Compound  Symmetry  Case  Theory  Remark  Result
3C-SiC  F-43m  Nb on Si's site, charge +1, no free-carrier scattering, 1e20 defects/cm³  PBEsol (partly with r2SCAN force constants) + T-matrix and Boltzmann transport  the same calculation in r2SCAN missed its lab check on dopants that give free carriers; the defect's scattering is probably a little low; from a small supercell, whose images affect the defect strongly  mean phonon scattering rate at 2 THz due solely to defect-induced IFC changes 0.24 ns⁻¹; mean phonon scattering rate at 3 THz due solely to defect-induced IFC changes 1.3 ns⁻¹; mean phonon scattering rate at 4 THz due solely to defect-induced IFC changes 4.4 ns⁻¹; mean phonon scattering rate at 6 THz due solely to defect-induced IFC changes 32 ns⁻¹; mean phonon scattering rate at 8 THz due solely to defect-induced IFC changes 90 ns⁻¹; mean phonon scattering rate at 12 THz due solely to defect-induced IFC changes 33 ns⁻¹
indium gallium zinc oxide  R3m  As-on-In substitution, ordered approximant, 1×10²⁶ neutral defects/m³  HSE06 (partly with r2SCAN force constants) + T-matrix and Boltzmann transport  the same calculation in r2SCAN missed its lab check; the real, disordered material conducts heat much less well  mean phonon scattering rate at 0.5 THz due solely to defect-induced IFC changes 0.015 ns⁻¹; mean phonon scattering rate at 1 THz due solely to defect-induced IFC changes 0.22 ns⁻¹; mean phonon scattering rate at 1.5 THz due solely to defect-induced IFC changes 1.3 ns⁻¹; mean phonon scattering rate at 2 THz due solely to defect-induced IFC changes 4.9 ns⁻¹; mean phonon scattering rate at 3 THz due solely to defect-induced IFC changes 57 ns⁻¹; mean phonon scattering rate at 4 THz due solely to defect-induced IFC changes 73 ns⁻¹
alpha-aluminum oxide  -  Ce-on-Al substitution, net charge +1 per defect, number density 1 x 10^20/cm^3, scattering by free charge carriers excluded  PBEsol (partly with r2SCAN force constants) + T-matrix and Boltzmann transport  the same calculation in r2SCAN missed its lab check on dopants that give free carriers; the defect's scattering is probably a little low  mean phonon scattering rate at 2 THz due solely to defect-induced IFC changes 0.94 ns⁻¹; mean phonon scattering rate at 3 THz due solely to defect-induced IFC changes 5.6 ns⁻¹; mean phonon scattering rate at 4 THz due solely to defect-induced IFC changes 27 ns⁻¹; mean phonon scattering rate at 6 THz due solely to defect-induced IFC changes 170 ns⁻¹; mean phonon scattering rate at 8 THz due solely to defect-induced IFC changes 160 ns⁻¹; mean phonon scattering rate at 12 THz due solely to defect-induced IFC changes 170 ns⁻¹
2H-aluminum nitride  -  interstitial Si atom, net charge +4 per defect, number density 1 x 10^20/cm^3, scattering by free charge carriers excluded  r2SCAN + T-matrix and Boltzmann transport  this method missed its lab check on dopants that give free carriers; the defect's scattering is probably a little low; rough, as an atom is too loosely held to be harmonic  mean phonon scattering rate at 2 THz due solely to defect-induced IFC changes 130 ns⁻¹; mean phonon scattering rate at 3 THz due solely to defect-induced IFC changes 11 ns⁻¹; mean phonon scattering rate at 4 THz due solely to defect-induced IFC changes 150 ns⁻¹; mean phonon scattering rate at 6 THz due solely to defect-induced IFC changes 150 ns⁻¹; mean phonon scattering rate at 8 THz due solely to defect-induced IFC changes 190 ns⁻¹; mean phonon scattering rate at 12 THz due solely to defect-induced IFC changes 320 ns⁻¹